Ru(0001) surface with a monolayer of hydrogen adsorbed at fcc hollow sites, intact adsorbed AlCl3, coverage = 0.99/nm2; r2SCAN on r2SCAN+rVV10 geometries; Φ_(surface+adsorbate): 6.26 eV
IrSi in Pnma, ideal stoichiometry; RPBE + transition-state theory with r2SCAN vibrations (remark: the same calculation in r2SCAN missed its lab check on diffusion in compounds; the perfect crystal would probably distort at 0 K; a lower path may exist; the crystal distorts easily, so it may depend on the cell; may not be converged with the cell's size); local Arrhenius slope −k_B ∂ln D/∂(1/T) at 300 °C for net-transport, non-tracer D of whole formula units along a: 3.80 eV; log10[D_f.u. (cm² s⁻¹)] for net mass transport, not tracer diffusion, at 100 °C, ∥ a: -53.6; log10[D_f.u. (cm² s⁻¹)] for net mass transport, not tracer diffusion, at 300 °C, ∥ a: -35.7; log10[D_f.u. (cm² s⁻¹)] for net mass transport, not tracer diffusion, at 400 °C, ∥ a: -30.8
gaseous LuF3, name: lutetium trifluoride; ωB97X-D3(BJ); zero-point energy E_ZP: 0.128 eV
Al2Lu in Fd-3m, chemical (antisite) disorder, degree of long-range order η = 0.01, 1 for perfect order, 0 for a random alloy, no lattice vibrations, isotropic average; PBEsol + Kubo-Greenwood (remark: not checked against measurements; the lattice partly rebuilt itself on relaxing; a cell changed shape, which a film might not allow); ρ_0: 122 μΩ cm
a-InGaZnO4 obtained at a quenching rate of 3 K ps⁻¹, O atom (bonded to 1 In and 2 Zn; to 1 In and 3 Zn without the defect; 3.57 Å from the defect) at interstitial H (charge -1; as a hydroxyl; nearest metals Ga at 2.3 Å, Zn at 2.5 Å, Zn at 2.6 Å, In at 3.0 Å and Zn at 3.1 Å); r2SCAN (remark: such values missed their lab check; a learned potential made the glass; it may ionize in a larger cell; metals trap two of the electrons, and in HSE06 such forms are almost never as stable as charge +1); ¹⁷O quadrupolar coupling constant C_Q: 3.22 MHz; electric field gradient asymmetry parameter: 0.53
reaction Rh(MeCp)(chd)* → Rh(cyclo[C(CH2)CHCHCHCH])(chd)* + H* on Rh(211), chd: 1,3-cyclohexadiene; harmonic transition-state theory on optB88-vdW//rev-vdW-DF2 (remark: the same calculation in rev-vdW-DF2 missed its lab check on barriers); log10(k_f/s⁻¹) at 200 °C: 8.1; log10(k_f/s⁻¹) at 300 °C: 8.9; log10(k_f/s⁻¹) at 400 °C: 9.5; log10 of the reactive sticking coefficient at 300 °C: 0.0
W in Im-3m, unsupported Ø 0.8 nm nanowire with [110] axial orientation, made, 14 atoms/cell, 300 K, I ∥ wire axis; RPBE on rescaled r2SCAN geometries (remark: not checked against measurements; functionals differ widely on its moments; the k-mesh may miscount a channel); ballistic electrical conductance for a chemical potential shift of -0.2 eV: 8.03 G₀; ballistic electrical conductance for a chemical potential shift of -0.1 eV: 6.75 G₀; ballistic electrical conductance for a chemical potential shift of +0.1 eV: 5.24 G₀; ballistic electrical conductance for a chemical potential shift of +0.2 eV: 6.19 G₀
non-polar orthorhombic (Pbcn) HfO2 with Lu on 6.25% of the cation sites and Ta on 6.25% of the cation sites, stress-free, one quasi-random Hf28Lu2Ta2O64 cell; HSE06 on r2SCAN+rVV10 geometries (remark: not checked against measurements); energy relative to the polar orthorhombic Pca2_1 phase: -9.8 meV per formula unit
α-cristobalite SiO2(101) with 4.9 single silanols per nm², N atom (in C9H17HfN2O3; bonded to 2 C and Hf; accepting an H bond from O; one of 2 alike) of the adsorbed product of the step O-Hf(C5H5)(NMe2)2* + O3 → O-Hf(C5H5)(NMe2)(NMeCH2-OOOH)* (earlier: HfCp(NMe2)3 binds at O-H and loses NMe2 as HNMe2), coverage 0.61 per nm²; r2SCAN ΔSCF on r2SCAN+rVV10 geometries (remark: not checked against measurements; the product may have lower forms); XPS N 1s chemical shift referenced to N bonded to 2 C and one Hf in gaseous tris(dimethylamido)cyclopentadienylhafnium: 0.68 eV; initial-state term of the nitrogen 1s core-level shift (CLS), taking nitrogen bonded to 2 C and Hf in an isolated (C₅H₅)Hf[N(CH₃)₂]₃ molecule as zero: 1.17 eV; final-state term of ΔE_B(N 1s) relative to N bonded to 2 C and Hf in gaseous Hf(C5H5)(NMe2)3: -0.49 eV
gas-phase reaction e + SiF3(SH) → SiF2(SH) + F⁺ + 2e; PBE0-D3(BJ)//ωB97X-D3(BJ) (remark: not checked against measurements); thermochemical threshold at 0 K: 24.01 eV
MoSi2 in I4/mmm, point defect Si_Mo; r2SCAN + dilute-defect thermodynamics (remark: not checked against measurements; may not be converged with the cell's size); low-T effective defect formation energy, E_f^eff, for the on-stoichiometry crystal: 4.19 eV
amorphous HfO2 surface bearing 6.7 OH groups per nm², reaction [C6H6N]* + Hf(MeCp)2Me(OMe) → Me* + [C6H6N]Hf(MeCp)2(OMe) (Hf(MeCp)2Me(OMe) = methoxo(methyl)bis(methylcyclopentadienyl)hafnium) at a full inhibitor layer of aniline (bound by aniline + OH* → C6H6N* + H2O; 4.2 per nm²), A = 1.19 nm², P = 10 Pa; transition-state theory on HSE06-D3(BJ)//r2SCAN+rVV10 (remark: not checked against measurements; a higher saddle may lie on the way; from a constrained structure, not a true saddle; one patch of a glass that a learned potential made; with estimated vibrations); Arrhenius activation energy of the reaction from the adsorbed state at 250 °C: 2.62 eV; log10 of the surface reaction rate constant relative to the adsorbed state, k in s⁻¹, T = 250 °C: -14.4; log10 of the reverse rate constant in s⁻¹ at 250 °C: -10.1; decadic logarithm of the reaction probability per incident molecule at 250 °C: -26.0
dissociative electron attachment to gas-phase HfF(NH2) forming NH2⁻ and HfF; B2GP-PLYP-D3(BJ)//ωB97X-D3(BJ) (remark: not checked against measurements; the spin-orbit correction may lower a closed shell slightly too much); thermochemical threshold at 0 K: 3.79 eV
C in Fd-3m, point defect Tc_C, lowest-energy configuration for each charge state; DD-r2SCAN; isotropic elastic dipole in charge state -1 with the Fermi level at the VBM (positive for lattice expansion): 39.2 eV
Li adatom on free-standing 1H-WS2 monolayer with a WS_3 vacancy cut from the upper face, one W removed with three of its S neighbours; rev-vdW-DF2 on r2SCAN+rVV10 geometries (remark: not checked against measurements; leaving the opening costs more); out-of-plane diffusion barrier across the sheet from the top side, from the landing site: 0.25 eV; E_a for penetration of the sheet from below, from the landing site: 0.30 eV
clean Mo(110), reaction [O]* + Mo(NMe2)4 → NMe2* + [O]Mo(NMe2)3 (Mo(NMe2)4 = tetrakis(dimethylamido)molybdenum) at a full inhibitor layer of acetic acid (bound by AcOH → C2H3O* + O* + ½ H2; 3.9 per nm²), surface cell area 1.54 nm²; optB88-vdW//r2SCAN+rVV10 (remark: not checked against measurements; from a constrained structure, not a true saddle; the adsorbed precursor is ionized, so this holds only at about one per cell; the true top may be higher); surface reaction barrier starting from the adsorbed state: 1.59 eV
gaseous SbMe⁺, cation of: methylantimony; ωB97M-V//ωB97X-D3(BJ); ground-state 2S + 1 value: 2
wurtzite-structure ZnS, unstrained; HSE06 (remark: not checked against measurements); ε_⊥(0) relative to c at fixed strain: 8.09; static dielectric constant parallel to c at constant strain, ε_∥^S: 8.61; optical dielectric constant normal to the c-axis: 5.07; optical dielectric constant along the c-axis: 5.16
bixbyite Dy2O3, point defect C_O, growth conditions Δμ_C = 0 eV and Δμ_O = 0 eV, measured from the elemental solids or gases; r2SCAN with HSE06 band edges (remark: an unsure finite-size correction; the guest's 4f shell is frozen; not checked against measurements); formation energy E_f of the defect with charge +4 for a Fermi level at the top of the valence band: -1.55 eV
the third intermediate in the aqueous cleavage of the Si-N bond of Si(NH2)2F-NHSiH3 (a cluster model of silicon nitride) by HF2⁻, 3 further explicit waters, etchant at 1 mol/L, associative path; at this point: adduct; B3LYP-D4/C-PCM; d(Si–N) for the bond to the leaving group: 1.966 angstrom
CaZrO3 perovskite, (001) film, -2% epitaxial strain, P21/m phase, pseudocubic a ≤ b, monodomain, at constant strain and T = 0 K; r2SCAN+rVV10 with PBEsol's Born charges and ε∞ (remark: not checked against measurements); mean static relative permittivity: 33.0; static ε_r perpendicular to the film surface: 35.3; total (electronic + ionic) dielectric constant along a: 22.8; static κ along the b axis: 40.8; c-axis static dielectric constant: 35.3
carbon substituting for sulfur in a free-standing black-phosphorus-like puckered SnS monolayer; HSE06 (remark: such values missed their lab check); charge-state transition level (1+/0) referenced to the VBM: 0.43 eV; donor ionization energy (1+/0): 1.80 eV; absolute (+1/0) transition level (vacuum level = 0): -4.78 eV
4H-SiC, point defect Co_i, 4H polytype, charge 0, spin 1/2, about Cs symmetry, nucleus: Si with 4 C at 1.87 to 1.99 Å and 1 Co at 2.22 Å, 2.22 Å from the atom with the most spin, mean of 2 alike; PBEsol on HSE06 geometries (remark: this charge is never the stable one; the isotropic part lacks core polarization); Fermi-contact hyperfine coupling a for silicon-29: 3.21 MHz; axial component b of the ²⁹Si hyperfine tensor (A∥ = a + 2b): -4.80 MHz
sapphire (Al2O3), Si_Al–V_Al center, charge +1, spin 3/2, about C3 symmetry, nucleus: O with 4 Al at 1.86 to 2.07 Å, 2.28 Å from the atom with the most spin, mean of 3 alike; PBEsol on HSE06 geometries (remark: the ground state is unsure); ¹⁷O isotropic hyperfine coupling constant: -8.24 MHz; anisotropic ¹⁷O hyperfine coupling constant b (A∥ = a + 2b): -9.35 MHz; ¹⁷O NQCC: 3.46 MHz; spin density integrated over the atom's Voronoi cell: 0.172 electrons
gas-phase dissociative electron attachment e⁻ + Ru(dmbd)(CO)3 → Ru(CO)3⁻ + dmbd, dmbd: 2,3-dimethylbutadiene; B2GP-PLYP-D3(BJ)//ωB97X-D3(BJ) (remark: not checked against measurements); thermochemical threshold at 0 K: 1.08 eV
layered hexagonal (held flat) GaN with Lu on 16.7% of the cation sites, clamped to the wurtzite phase's (0001) plane at +2% biaxial strain, one quasi-random Ga40Lu8N48 cell; r2SCAN+rVV10; volume/cation: 23.28 Å^3; c-to-a ratio: 1.455; in-plane film stress, averaged over the two in-plane directions (tensile > 0): -8.8 GPa
Zn-substituted wurtzite Al0.67Sc0.33N, 6.25% on cation sites, with 2.08% of N sites vacant to compensate, stress-free, Al29Sc16Zn3N47 SQS supercell, one configuration; PBEsol; ε_⊥(0) relative to c at fixed strain: 10.27; static dielectric constant parallel to c at constant strain, ε_∥^S: 14.35
NbSi2 in P6222, freestanding (0001) thin film (t = 0.66 nm), at 300 K, for charge transport in the [11-20] direction in a slab of 3 atomic planes; PBEsol on rescaled r2SCAN geometries (remark: not checked against measurements); width-normalized ballistic conductance: 5.22 G₀/nm; ballistic conductance per unit area: 0.617 ×10¹⁵ S/m²; ratio of ballistic conductance per cross-sectional area to that of the bulk: 1.71; electrical conductivity normalized to the bulk value for the same constant relaxation time: 1.46
Ge (Fd-3m) doped with 1.56 at.% substitutional Pb (6.8×10²⁰ cm⁻³), periodic arrangement of neutral dopant atoms, undoped bulk r2SCAN cell dimensions, without spin-orbit coupling, E_CBM evaluated at L; HSE06 on r2SCAN geometries (remark: this method missed its lab check; other states lie between the host-like edges; the band edge that is followed isn't the host's outermost in this method); calculated doping-induced change in the separation of the host-like conduction and valence band edges: -0.037 eV
clean Ir(111), Cl atom (bonded to 3 Ir of the surface) of the adsorbed product of the step AlCl3 → AlCl2* + Cl*, coverage = 0.98/nm2; r2SCAN+rVV10 (remark: the product may have lower forms); distance from Cl to the nearest surface Ir atom: 2.44 angstrom; d_max(Cl–Ir) to the surface: 2.51 angstrom; height along the surface normal, measured from the adsorbate-free slab's topmost heavy atom: 1.9 angstrom
Ca-substituted polar orthorhombic Hf0.5Zr0.5O2 with Ca on 3.12% of cation sites and 1.56% of the O sites vacant to compensate it, film orientation (111), -1% biaxial strain, single quasi-random Zr16Hf15CaO63 supercell, lowest unconstrained path located for switching 32 formula units; r2SCAN+rVV10 (remark: not checked against measurements); switching barrier E_b: 40.9 meV per formula unit
rutile GeO2, point defect V_Ge, charge 0, spin 1, about Cs symmetry, nucleus: O with 1 O at 1.23 Å and 2 Ge at 2.13 to 2.17 Å, 1.23 Å from the atom with the most spin; r2SCAN on HSE06 geometries (remark: a lower, rearranged state exists; the state is in doubt; the ground state is unsure; in a test radical the isotropic part was over 25% off the all-electron value); ¹⁷O isotropic hyperfine coupling constant: -28.6 MHz; anisotropic ¹⁷O hyperfine coupling constant b (A∥ = a + 2b): 22.1 MHz